| formula | space group | functional | E_f [eV atom⁻¹] |
|---|---|---|---|
| ReBe2 | Fd-3m | GGA-PBE | -0.36 |
| tetragonal Rh2BeH2 | I4/mmm | GGA-PBE | -0.20 |
| monoclinic Pb3Br7 | C2/m | r2SCAN+rVV10 | -0.93 |
| Na2CdS2 | P-3m1 | r2SCAN meta-GGA | -0.99 |
| tetragonal Cu2As | P4/nmm | r2SCAN meta-GGA | 0.01 |
| LaAlN2 | I-42d | r2SCAN meta-GGA | -1.43 |
| Ba2ZnPN | P21/m | r2SCAN meta-GGA | -0.91 |
| hexagonal SmTh2Al6 | P6/mmm | r2SCAN meta-GGA | -0.51 |